Simulation summary

baddeleyite-type hafnium(IV) oxide, calcium-hydrogen pair (Ca_Hf–H_i), charge 0, spin 1/2, about C1 symmetry, nucleus: O with 1 H at 1.78 Å, 2 Hf at 2.02 to 2.07 Å and 1 Ca at 2.24 Å, 2.76 Å from the atom with the most spin / r²SCAN on HSE06 geometries (remark: this charge is never the stable one) / ¹⁷O nuclear quadrupole coupling e²Qq/h: 1.76 MHz / integrated spin magnetization in the atom's Voronoi volume: 0.022 electrons